Calculated properties

Calculations on Ni2Y2Se [R-3m, No. 166] with HSE06 yield a density of states within about 0.2 eV of the Fermi level of 0.330 states/eV per atom, a spin polarisation near the Fermi level of 6.39 % and a largest spin moment on one atom of 0.505 μB.